{"formula": "monolayer GaSe on a polar monolayer of α-In2Se3-type Ga2Se3", "case": "1×1 on 1×1 cells, the polar layer strained to fit, the polar layer's dipole away from GaSe, which lies on its sixfold side", "xc": "HSE06-D3(BJ) on r2SCAN+rVV10 geometries", "remark": "not checked against measurements", "electrostatic potential jump across the slab, top minus bottom vacuum [V]": -1.311}
{"formula": "polar α-In2Se3-type monolayer Ga2S3 covered with a monolayer of PtS2", "case": "PtS2 (1×1) on the four-coordinate face of the polar monolayer (1×1), the latter strained to match and polarized toward the interface", "xc": "HSE06-D3(BJ) on r2SCAN+rVV10 geometries", "remark": "not checked against measurements", "electrostatic potential jump across the slab, top minus bottom vacuum [V]": 1.564}
{"formula": "WS2 monolayer on a polar CuInP2Se6 monolayer", "case": "2×2 top layer, 1×1 polar bottom layer strained to fit, its intrinsic dipole pointing to WS2 above its Cu side", "xc": "HSE06-D3(BJ) on r2SCAN+rVV10 geometries", "remark": "not checked against measurements", "electrostatic potential jump across the slab, top minus bottom vacuum [V]": 0.369}